Formula  Symmetry  System  Theory  Remark  Result
(11-20)-oriented trigonal InAl₂P₃ surface  P3m1, trigonal  8.0 Å thick  HSEsol  -  valence band maximum below the vacuum level 6.1 eV
trigonal HfNbN₂  P3m1, trigonal  point defect Zr_Hf, 1 in every 9 substituted  DFT (PBEsol)  -  unit cell dimension a 3.026 Å; unit-cell parameter c 5.496 Å; ⟨d⟩ from the doped site to its 6 NNs 2.264 Å; volumetric strain based on volume per atom 0.148 %
rock-salt CsBr  Fm-3m  -  PBE+D4  -  volume 49 Å³/atom
Sn2SSe3  Pm  sheet, 2 layers  hybrid DFT (HSE06)  doubtful  valence band maximum below the vacuum level 6.6 eV